DFT results

At the HISS level, Co5Si in #38 (remark: doubtful: the cell isn't fully relaxed) shows a calculated bandgap of 0.00 eV.